DFT results

a search for hops corrected in HSE06 (with a learned potential, which alone relaxed some or all structures) predicts that ordered Sr0.25Ca0.75Mn2O4 (space group Pm) (ion: Sr, by: vacancy, directions: 1) (remark: here with no correction for the supercell's size) has an Em(V_Sr) along the lowest-barrier path (HSE06) of 0.45 eV.